Simulation summary

We ran DFT (r2SCAN) on Cr2SiB2 in Pmmn, orthorhombic (without spin polarization) and found that its bulk elastic modulus is 277 GPa.